Simulation summary

Compound, Space group, Case, Theory, Remark, Shear stress [GPa]
Ti2HfSr3O9, "P4/mmm, #123", under +2.25% shear between [100] and [001], DFT (PBE), -, 2.147
Mg2GeZnS4, "P4mm, #99", under +4.5% shear between [100] and [001], r2SCAN meta-GGA, -, 1.997
Al5RuW2, "P4/mmm, #123", under +2.25% shear between [100] and [001], MACE-MPA-0 (machine-learned potential), -, 1.781
PtNiCu2Al4, Pmm2, +4.5% shear strain between [001] and [010], DFT (PBE), doubtful, 1.018
Sn4Cu3Au, "C2/m, #12", under +1.5% shear between [010] and [100], DFT (PBEsol), doubtful, 0.594
GaCuAsBr, "I2_12_12_1, #24", under +3.38% shear between [100] and [010], DFT (PBE), doubtful, 1.103